CuH4CoO4 in P-1 by optB86b-vdW (remark: doubtful: the gap is so narrow that the bands may be crossed or inverted) => calculated E_g 0.05 eV
ReIrCu2N6 in R-3, at p = 4 GPa by LDA => average volume per atom 9.8 A^3/atom
Pt4CuAl10 in I4/mmm, -2.4% strain applied along the [110] axis by PBE => ⟨ε_⊥⟩ 0.873 %
SrPbRu2O6 in I-42m by PBEsol => mean density of states in a window of roughly ±0.2 eV centred on E_F 0.561 states/eV per atom, spin polarisation of the electronic states near the Fermi level -24.50 %, largest on-site spin moment 0.809 μB